Hg3Zn3Se4Te2 (Cm) (+1.6% biaxial strain in the (100) plane, other dimensions held) was studied in r2SCAN meta-GGA, where its ΔE vs. the undeformed cell equals 4.748 meV/atom and its average in-plane stress (σxx + σyy)/2 (tensile > 0) equals 1.699 GPa.

Li₂HPS₄ (P1) (-1% [100] uniaxial strain) was studied in PET-MAD-S 1.6+D3(BJ) (machine-learned potential), where its ΔE vs. the undeformed cell equals 0.137 meV/atom and its stress along the uniaxial loading direction (positive for tension) equals -0.221 GPa.

Within MACE-MPA-0 (machine-learned potential), TiSiO4 (I41/a) (+1.5% uniaxial strain along [110]) is found to have a ΔE vs. the undeformed cell of 1.667 meV/atom and a stress along the uniaxial loading direction (positive for tension) of 3.940 GPa.

Within DFT (PBEsol), SnSi4Ge5 (Imm2) (+4.5% shear strain between [100] and [001]) is found to have a ΔE vs. the undeformed cell of 8.733 meV/atom and a τ_shear of 2.739 GPa.

C₄H₄O₂ (P2₁) ((001) plane strained biaxially by +3%) was studied in r²SCAN+D3(BJ), where its ΔE vs. the undeformed cell equals 0.782 meV/atom and its average in-plane stress (σxx + σyy)/2 (tensile > 0) equals 0.396 GPa.

tantalum phosphide (I4₁md) ((100) plane strained biaxially by +3%) was studied in r2SCAN meta-GGA, where its ΔE vs. the undeformed cell equals 29.63 meV/atom and its average in-plane stress (σxx + σyy)/2 (tensile > 0) equals 10.02 GPa.

AlSr₂BaO₄F (I4/mcm) ((110) plane strained biaxially by -1.6%) was studied in SevenNet-l3i5 (machine-learned potential), where its ΔE vs. the undeformed cell equals 4.622 meV/atom and its average in-plane stress (σxx + σyy)/2 (tensile > 0) equals -3.099 GPa.

Ga₂K₂As₃ (P2₁/c) (+2.25% [100] uniaxial strain) was studied in PET-OMAD-S (machine-learned potential), where its ΔE vs. the undeformed cell equals 2.291 meV/atom and its stress along the uniaxial loading direction (positive for tension) equals 1.250 GPa.

PbSi₆CGe₆ (Cm) ((001) plane strained biaxially by +0.5%) was studied in r2SCAN meta-GGA, where its ΔE vs. the undeformed cell equals 0.546 meV/atom and its average in-plane stress (σxx + σyy)/2 (tensile > 0) equals 0.922 GPa.

Within DFT (PBEsol), Zn2Ga3AlO8 (R-3m) (+1.8% shear strain between [1-100] and [0001]) is found to have a ΔE vs. the undeformed cell of 0.821 meV/atom and a τ_shear of 1.403 GPa.

Within PET-MAD-S 1.6 (machine-learned potential), Nb₅TaP₆ (Amm2) ((100) plane strained biaxially by -3%) is found to have a ΔE vs. the undeformed cell of 25.45 meV/atom and an average in-plane stress (σxx + σyy)/2 (tensile > 0) of -8.944 GPa.

indium disilicate (Fd3̄m) (+1.8% [001]/[110] shear strain) was studied in r2SCAN meta-GGA, where its ΔE vs. the undeformed cell equals 0.858 meV/atom and its τ_shear equals 1.582 GPa.